Simulation summary

AlAs (F-43m) with S on 6.25% of the As sites (1.4×10²¹ cm⁻³) (periodic array of neutral dopants, at the undoped r2SCAN lattice, no spin-orbit coupling) was studied in DFT (r2SCAN) (remark: not checked against measurements), where its εF − εc for rigid undoped-host bands at matched electron concentration equals 0.485 eV and its Fermi-level DOS of the undoped crystal in the rigid-band approximation (RBA) at the same electron density n equals 5.2e+21 per eV per cm³.
Within LAK on r2SCAN geometries, Br-doped In₂O₃ (Ia-3, 9.5×10²⁰ cm⁻³, 2.08% of O sites substituted) (periodic array of neutral dopants, at the undoped r2SCAN lattice, no spin-orbit coupling) (remark: not checked against measurements) is found to have an εF − εc for rigid undoped-host bands at matched electron concentration of 1.172 eV and a Fermi-level DOS of the undoped crystal in the rigid-band approximation (RBA) at the same electron density n of 1.6e+21 per eV per cm³.
Within TASK on r2SCAN geometries, anatase TiO₂:Cl (I41/amd) with Cl_O on 0.781% of O sites, 4.6×10²⁰ cm⁻³ (periodic array of neutral dopants, at the undoped r2SCAN lattice, site symmetry m, no spin-orbit coupling) (remark: not checked against measurements; another form is close in energy, and other methods may prefer it) is found to have an εF − εc for rigid undoped-host bands at matched electron concentration of 0.202 eV and a Fermi-level DOS of the undoped crystal in the rigid-band approximation (RBA) at the same electron density n of 3.8e+21 per eV per cm³.
Within DFT (r2SCAN), Cl-doped In₂O₃ (Ia-3, 4.8×10²⁰ cm⁻³, 1.04% of O sites substituted) (periodic array of neutral dopants, at the undoped r2SCAN lattice, no spin-orbit coupling) (remark: not checked against measurements) is found to have an εF − εc for rigid undoped-host bands at matched electron concentration of 0.845 eV and a Fermi-level DOS of the undoped crystal in the rigid-band approximation (RBA) at the same electron density n of 1.1e+21 per eV per cm³.